First-principles data

hexagonal Sc4InC2Pb (space group P-6m2) was studied in r²SCAN-L, where its volume equals 18.6 Å³ per atom.

tetragonal MnPd2Al (space group P4/mmm) was studied in PBEsol (remark: not the ground state), where its density equals 8.673 g/cm³, its mean distance to the nearest neighbour equals 2.670 Å, its lattice constant a equals 3.983 Å, its lattice constant c equals 3.557 Å and its mean distance from the Pd site to its 12 nearest neighbours equals 2.719 Å.